First-principles data

crystal; space group; functional; remark; formation energy from the elements [eV/atom]
MgPtPd2; P4/mmm; LDA+SOC; doubtful: it includes the strain energy of another functional's geometry; -0.5